According to r²SCAN+rVV10, the etch step (*Si)2(*SiH)SiBr + HCl(g) → (*Si)2SiBrCl + *SiH2 (HCl breaking the Si-Si dimer bond) on (2×1)-reconstructed Si(100) surface with each dimer atom capped by a single H (A_cell = 1.18 nm²) (remark: not checked against measurements) has a reaction energy from separated reactants to product of -0.63 eV.
At the PBEsol ΔSCF on r²SCAN+rVV10 geometries level, a C atom (bonded to 3 H and N; C-N 1.46 Å) of intact adsorbed Hf(NMe2)4 on clean monoclinic HfO2(-111) surface (coverage 0.76 × 10¹⁴ cm⁻²) (remark: not checked against measurements) shows a C 1s binding energy minus that of C bonded to 3 H and one N in Hf(NMe2)4 gas of -0.19 eV.
According to r²SCAN+rVV10, a free-standing (111) film of 6 cation layers cut from polar orthorhombic (Pca21) Hf0.5Zr0.5O2 (polar axis c, Hf and Zr in alternate planes, with 1 × (OH⁻ added on the positive face and H⁺ added on the negative face) per 45 Å² cell) (remark: not checked against measurements) has an eff. coordination no., cation layer 1 from the positive-polarization side of 6.0, an eff. coordination no., cation layer 2 from the positive-polarization side of 6.7, an eff. coordination no., cation layer 3 from the positive-polarization side of 6.8, an eff. coordination no., cation layer 4 from the positive-polarization side of 6.8, an eff. coordination no., cation layer 5 from the positive-polarization side of 6.8 and an eff. coordination no., cation layer 6 from the positive-polarization side of 5.9.
At the binary-encounter-Bethe (BEB) theory on Hartree-Fock orbitals with an ωB97M-V threshold level, gaseous SiCl2(PMe3) (name: dichloro(trimethylphosphine)silicon) (remark: not checked against measurements) shows a total electron-impact ionization cross section at the peak of 21.6 Å² and a peak position of the electron-impact ionization cross section of 68 eV.
At the r²SCAN+rVV10 level, H-capped Si0.5Ge0.5(100)-(2×1) (one H per dimer atom) after uptake of 4.9 HCl per nm² (1.23 nm² slab cell) (remark: a rebuilt layer, which a real surface needn't reach; one random arrangement of the alloy; this method missed its lab check on level shifts) shows a ΔV_vac relative to the unmodified surface, referenced to the bulk-like potential in the slab interior of 0.58 eV.
According to r²SCAN ΔSCF on r²SCAN+rVV10 geometries, a surface Mo atom (bonded to H and 10 Mo; level with the adsorbate-free surface's top heavy atom; one of 2 alike) beside the adsorbed product of the step SiHMe3 → SiMe3* + H* on bare (110)-oriented molybdenum surface (coverage 0.89 × 10¹⁴ cm⁻²) (remark: its lab check passed, but had no case like this; the product may have lower forms) has a Mo 3d5/2 core-electron binding energy (CEBE) from E_F on a scale anchored to one measured line of 227.70 eV, an E_B(Mo 3d5/2) − E_B(substrate Mo 3d5/2) of -0.19 eV, an initial-state contribution to the Mo 3d5/2 core-level shift relative to the substrate peak of -0.11 eV and a relaxation contribution to the Mo 3d5/2 chemical shift with respect to the substrate peak of -0.08 eV.
At the r²SCAN-D4/SMD//B3LYP-D4 with no outer waters and a literature proton hydration energy level, the reaction [Se(OH)3]⁺(aq) ⇌ [SeO(OH)2](aq) + H⁺(aq) (remark: the same calculation in ωB97M-V/SMD missed its lab check; the method's mean absolute error on like measurements is 4.0 log units) shows a pK_a at 25 °C of -8.4.
According to LDA, zinc blende Al0.67Sc0.33N doped with 2.08% La on the cation sites (zero external stress, random alloy modelled by one Al31Sc16LaN48 SQS) (remark: not checked against measurements) has an a-axis lattice constant of 4.519 Å.
At the rev-vdW-DF2//r²SCAN+rVV10 level, the etch step (*O)2SiF2 + HF(g) → (*O)SiF3 + *OH (HF breaking the Si-O back bond; once the site has reacted with 1 HF) on α-cristobalite SiO2(101) with 4.9 single silanols per nm² (1.63 nm² cell) (remark: not checked against measurements) shows an E_ads of the reactant prior to reaction (more negative = stronger binding) of -0.60 eV, a reaction energy from the separated reactants to the product of -0.22 eV and a ΔE (separated reactants → product, best site) of -0.44 eV.
At the HSE06 level, the sulfur-decorated oxygen vacancy close to the a-Al2O3/bixbyite-In2O3(001) interface (0.0 Å from interface 1, on the bixbyite In2O3 side) (remark: one site in one model; not checked against measurements) shows a passivation reaction energy (negative if exothermic) exchanging atoms with orthorhombic S8 (Fermi level at mid-gap of bixbyite In2O3) of -0.09 eV and a passivation reaction energy (negative if exothermic) from H2S, releasing H2 (Fermi level at mid-gap of bixbyite In2O3) of 0.34 eV.
At the ωB97M-V//ωB97X-D3(BJ) level, the O-loss channel forming W(OH)2⁻ in DEA to gaseous WO(OH)2 (remark: not checked against measurements) shows a thermochemical onset at 0 K of 6.99 eV.
According to PBEsol ΔSCF on r²SCAN+rVV10 geometries, a C atom (bonded to 3 H and N; one of 8 alike) of intact adsorbed Ta(NMe2)5 on bare (0001)-oriented ruthenium surface (coverage 0.99 × 10¹⁴ cm⁻²) (remark: its lab check passed, but had no case like this; at best metastable, as a reacted form is lower) has a C 1s core-electron binding energy (CEBE) from E_F on a scale anchored to one measured line of 285.38 eV.